an isolated slab with 6 metal-atom layers built from bulk P42/nmc ZrO2 in the (101) orientation (Miller indices referred to a 3.6 × 3.6 × 5.2 Å cell, clean surfaces, 2 Sm substituting for Zr and 1 O vacancy per 45 Å² cell, dopants in the central layers) was studied in one-shot HSE06 on r²SCAN+rVV10 orbitals and geometries (remark: not checked against measurements; the doped film is only metastable), where its Sm substitution energy, bixbyite-structure Sm2O3 consumed and monoclinic ZrO2 produced equals -0.219 eV per Sm. Within LDA on r²SCAN+rVV10 geometries, an isolated slab with 6 metal-atom layers built from bulk P42/nmc Hf0.5Zr0.5O2 in the (101) orientation (indices on the 3.6×3.6×5.2 Å cell, Hf/Zr in alternate planes, no passivation, 2 Sm_Hf and 1 V_O per 45 Å² supercell, dopants directly beneath the surface cation layer) (remark: not checked against measurements) is found to have a Sm substitution energy, bixbyite-structure Sm2O3 consumed and monoclinic HfO2 produced of -0.766 eV per Sm and a Δ(E_vac,near − E_vac,far) on doping (faces near to and far from the dopants) of -1.15 eV.